We ran vdW-DF3-opt2 on the point defect Ti_Bi^× in Ti4GeC2Bi [P-6m2] (supercell size: 32 atoms) and found that its DOS within ~0.4 eV of E_F is 0.628 states/eV per atom.

When the point defect Va_In^× in InIr2Mg [Fm-3m] (supercell size: 32 atoms) is calculated with r²SCAN+SOC, the DOS within ~0.4 eV of E_F is 0.576 states/eV per atom.

When the point defect Hf_Pd in kotulskite (palladium monotelluride) (substitution level 1/16) is calculated with DFT-HSE06, the DOS within ~0.4 eV of E_F is 0.445 states/eV per atom.

We ran OFR2 on the point defect Cu_Pd in AlPd [P213] (substitution level 1/16) and found that its DOS within ~0.4 eV of E_F is 0.225 states/eV per atom.

We ran DFT (LDA) on the point defect Nb_Ti in TiSi2 (titanium disilicide) [P3212] (substitution level 1/9) and found that its DOS within ~0.4 eV of E_F is 0.402 states/eV per atom.

We ran DFT-PBEsol on the point defect Va_Cs^× in AgCsF3 [Cmmm] (supercell size: 30 atoms) and found that its DOS within ~0.4 eV of E_F is 0.240 states/eV per atom.

We ran DFT-r2SCAN on PdTiHf [Pnma] and found that its DOS within ~0.4 eV of E_F is 1.045 states/eV per atom.

When Ag substituting for Pt in Sr6RhPt [P-31c] (1 in 4) is calculated with DFT-PBEsol, the DOS within ~0.4 eV of E_F is 0.634 states/eV per atom.

When Se substituting for P in La2Pd5P2 [P4/mmm] (1 in 8) is calculated with r²SCAN+SOC, the DOS within ~0.4 eV of E_F is 0.306 states/eV per atom.

When the point defect In_Au in SnAuCu [I4/mmm] (substitution level 1/10) is calculated with DFT-PBEsol, the DOS within ~0.4 eV of E_F is 0.310 states/eV per atom.

When the point defect N_C (next to 4 Si) in TiTa2Si2C5 [P3m1] (substitution level 1/15) is calculated with TM, the DOS within ~0.4 eV of E_F is 0.394 states/eV per atom.

We ran DFT-r2SCAN on the point defect N_i^× in Al12Ga3Zn [P4/mmm] (supercell size: 32 atoms) and found that its DOS within ~0.4 eV of E_F is 0.349 states/eV per atom.

We ran BEEF-vdW on Ge substituting for As (next to 3 Mo and 1 Nb) in MoNbAs3 [C2/m] (1 in 18) and found that its DOS within ~0.4 eV of E_F is 0.504 states/eV per atom.

We ran DFT-r2SCAN on the point defect Nb_Ti in Co3TaTi2 [P4/mmm] (substitution level 1/8) and found that its DOS within ~0.4 eV of E_F is 1.028 states/eV per atom.

When Lu4Te2SeS [P2/m] is calculated with HSEsol, the DOS within ~0.4 eV of E_F is 0.299 states/eV per atom.

We ran AM05 on SnAg6Sb [P4/mmm] and found that its DOS within ~0.4 eV of E_F is 0.280 states/eV per atom.